DFT results

When AlSb [Cmcm] is calculated with PET-OMat-S (machine-learned potential), the shear modulus (Hill average) is 10.60 GPa, the Young's modulus (Hill average) is 29.02 GPa and the energy relative to the wurtzite structure is 170.5 meV/atom. Measurements on AlSb (F-43m) find a shear modulus of 32.5 GPa (isotropic average). Measurements on AlSb (zincblende, F-43m) find a Young's modulus of 79.4 GPa (isotropic polycrystal average).
When YScPb [I4/mmm, no. 139] is calculated with PET-OMat-S (machine-learned potential), the shear modulus (Hill average) is 33.10 GPa, the Young's modulus (Hill average) is 83.30 GPa, the elastic constant C11 is 83.38 GPa, the elastic constant C12 is 43.10 GPa, the elastic constant C13 is 36.66 GPa and the elastic constant C33 is 122.3 GPa.
When CuPt-ordered InGaSb₂ is calculated with r2SCAN, the shear modulus (Hill average) is 26.43 GPa, the Young's modulus (Hill average) is 66.82 GPa, the elastic constant C11 is 85.57 GPa, the elastic constant C12 is 29.60 GPa, the elastic constant C13 is 24.96 GPa and the elastic constant C33 is 94.55 GPa.
When InGaAl₂S₆ [P-3m1, no. 164] is calculated with MACE-MPA-0 (machine-learned potential), the shear modulus (Hill average) is 31.86 GPa, the Young's modulus (Hill average) is 85.21 GPa, the elastic constant C11 is 126.4 GPa, the elastic constant C12 is 85.79 GPa, the elastic constant C13 is 50.29 GPa and the elastic constant C33 is 160.8 GPa.
When Au2In2SeS3 [C2] is calculated with PBEsol, the shear modulus (Hill average) is 14.58 GPa, the Young's modulus (Hill average) is 38.15 GPa, the Poisson's ratio (Hill average) is 0.308, the longitudinal speed of sound in a polycrystal is 2.745 km/s and the transverse speed of sound in a polycrystal is 1.447 km/s.
When zinc-blende TaC is calculated with PET-OMat-S (machine-learned potential), the shear modulus (Hill average) is 57.88 GPa, the Young's modulus (Hill average) is 159.6 GPa, the elastic constant C11 is 281.2 GPa, the elastic constant C12 is 188.8 GPa, the elastic constant C44 is 67.32 GPa and the Poisson's ratio (Hill average) is 0.379. As measured, TaC (B1, Fm-3m) has a shear modulus of 220 GPa (300 K). As measured, TaC (Fm-3m) has a Young's modulus of 560 GPa. As measured, TaC (face centered cubic, Fm-3m) has a Poisson's ratio of 0.24.
When KBeN [Cmce, no. 64] is calculated with PBEsol, the shear modulus (Hill average) is 46.13 GPa, the Young's modulus (Hill average) is 108.1 GPa, the Poisson's ratio (Hill average) is 0.172, the longitudinal speed of sound in a polycrystal is 6.746 km/s and the transverse speed of sound in a polycrystal is 4.247 km/s.
When W₂MoCrC₄ [Pmm2, no. 25] is calculated with MACE-MPA-0 (machine-learned potential), the shear modulus (Hill average) is 185.6 GPa and the Young's modulus (Hill average) is 479.3 GPa.
We ran MACE-MPA-0 (machine-learned potential) on PtAu₂NiSi₄ [Pm, no. 6] and found that its shear modulus (Hill average) is 25.37 GPa, its Young's modulus (Hill average) is 69.81 GPa, its Poisson's ratio (Hill average) is 0.376, its longitudinal speed of sound in a polycrystal is 3.659 km/s, its transverse speed of sound in a polycrystal is 1.632 km/s and its elastic Debye temperature is 215.1 K.
When Al₃P₂As [P3m1, no. 156] is calculated with GFN1-xTB (tight binding), the shear modulus (Hill average) is 34.58 GPa, the Young's modulus (Hill average) is 88.93 GPa, the elastic constant C11 is 123.6 GPa, the elastic constant C12 is 46.39 GPa, the elastic constant C13 is 37.74 GPa and the elastic constant C33 is 131.3 GPa.
We ran PET-MAD-S 1.6 (machine-learned potential) on Ta₂CSi [R-3m, no. 166] and found that its shear modulus (Hill average) is 81.54 GPa, its Young's modulus (Hill average) is 216.2 GPa, its elastic constant C11 is 291.5 GPa, its elastic constant C12 is 133.1 GPa, its elastic constant C13 is 169.1 GPa and its elastic constant C33 is 355.4 GPa.
When AgInAsI [R3m, no. 160] is calculated with SevenNet-l3i5 (machine-learned potential), the shear modulus (Hill average) is 11.95 GPa, the Young's modulus (Hill average) is 31.90 GPa, the elastic constant C11 is 51.82 GPa, the elastic constant C12 is 22.01 GPa, the elastic constant C13 is 20.44 GPa and the elastic constant C33 is 59.42 GPa.
We ran SevenNet-0 (machine-learned potential) on Al2PAs [R3m] (on the lattice of Ga2PAs) and found that its shear modulus (Hill average) is 35.69 GPa, its Young's modulus (Hill average) is 92.71 GPa, its elastic constant C11 is 130.5 GPa, its elastic constant C12 is 54.01 GPa, its elastic constant C13 is 47.02 GPa and its elastic constant C33 is 133.8 GPa.
We ran PBE+D4 on rock-salt LaP [Fm-3m] and found that its shear modulus (Hill average) is 47.80 GPa, its Young's modulus (Hill average) is 119.0 GPa, its elastic constant C11 is 181.8 GPa, its elastic constant C12 is 25.58 GPa and its elastic constant C44 is 34.01 GPa.
We ran EAM (force field) on TaW₆Mo [P2/m, no. 10] and found that its shear modulus (Hill average) is 139.5 GPa, its Young's modulus (Hill average) is 360.2 GPa, its Poisson's ratio (Hill average) is 0.291, its longitudinal speed of sound in a polycrystal is 5.154 km/s, its transverse speed of sound in a polycrystal is 2.799 km/s and its elastic Debye temperature is 368.3 K.
We ran PBEsol on GaInAsSb [Pmm2, no. 25] and found that its shear modulus (Hill average) is 27.60 GPa and its Young's modulus (Hill average) is 70.52 GPa.
When HfAlTaN₃ [P3m1, no. 156] is calculated with PET-OMat-S (machine-learned potential), the shear modulus (Hill average) is 123.3 GPa, the Young's modulus (Hill average) is 319.4 GPa, the elastic constant C11 is 385.9 GPa, the elastic constant C12 is 170.5 GPa, the elastic constant C13 is 201.5 GPa and the elastic constant C33 is 423.6 GPa.
We ran PET-MAD-S 1.6 (machine-learned potential) on Hg₂MgSe₂Te [Immm, no. 71] and found that its shear modulus (Hill average) is 19.90 GPa and its Young's modulus (Hill average) is 53.31 GPa.
When ZrHfN₂ [P4/mmm, no. 123] is calculated with MACE-MPA-0 (machine-learned potential), the shear modulus (Hill average) is 124.4 GPa, the Young's modulus (Hill average) is 322.9 GPa, the elastic constant C11 is 419.0 GPa, the elastic constant C12 is 224.9 GPa, the elastic constant C13 is 151.0 GPa and the elastic constant C33 is 507.7 GPa.
We ran MACE-MPA-0 (machine-learned potential) on In₆P₂NAs₃ [P31m, no. 157] and found that its shear modulus (Hill average) is 23.23 GPa, its Young's modulus (Hill average) is 61.93 GPa, its elastic constant C11 is 95.43 GPa, its elastic constant C12 is 52.18 GPa, its elastic constant C13 is 37.10 GPa and its elastic constant C33 is 112.0 GPa.
We ran GFN1-xTB (tight binding) on wurtzite SiGe and found that its shear modulus (Hill average) is 38.04 GPa, its Young's modulus (Hill average) is 97.74 GPa, its elastic constant C11 is 133.0 GPa, its elastic constant C12 is 52.36 GPa, its elastic constant C13 is 39.82 GPa and its elastic constant C33 is 150.7 GPa.
When YScAlN₃ [P3m1, no. 156] is calculated with optB88-vdW, the shear modulus (Hill average) is 108.0 GPa, the Young's modulus (Hill average) is 272.4 GPa, the elastic constant C11 is 347.0 GPa, the elastic constant C12 is 128.8 GPa and the elastic constant C13 is 86.22 GPa.
When Mg₂AsBr [R3m, no. 160] is calculated with PET-OMat-S (machine-learned potential), the shear modulus (Hill average) is 8.95 GPa, the Young's modulus (Hill average) is 23.55 GPa, the elastic constant C11 is 56.42 GPa, the elastic constant C12 is 33.22 GPa, the elastic constant C13 is 8.56 GPa and the elastic constant C33 is 19.09 GPa.
When Hg [R-3m, no. 166] is calculated with PET-MAD-S 1.6 (machine-learned potential), the shear modulus (Hill average) is 3.50 GPa, the Young's modulus (Hill average) is 10.03 GPa, the elastic constant C11 is 33.20 GPa, the elastic constant C12 is 27.19 GPa, the elastic constant C13 is 22.65 GPa and the elastic constant C33 is 23.60 GPa. In the lab, Hg (solid, R-3m) shows a Young's modulus of 27.4 GPa (83 K).